Simulation summary

AgPdCa4 (P4/mcc, #124) was studied in DFT (LDA) (remark: doubtful: it includes the strain energy of another functional's geometry), where its formation energy per atom equals -0.36 eV atom⁻¹.
Within DFT-r2SCAN, Ni3Sr2 (Cmce, #64) is found to have a formation energy per atom of 0.04 eV atom⁻¹.
Within DFT (LDA), Cr3B2 (P4/mbm, #127) (remark: doubtful: it includes the strain energy of another functional's geometry) is found to have a formation energy per atom of -0.45 eV atom⁻¹.
Within DFT-r2SCAN, TiAg2MgS4 (I-4, #82) is found to have a formation energy per atom of -1.01 eV atom⁻¹.